Computed values

formula, symmetry, case, theory, hole effective mass mh* harmonically averaged over directions [m_e]
Al1 In1 P2 S2 Zn2, "R3m, No. 160", 2 + 2 superlattice, PBEsol, 0.308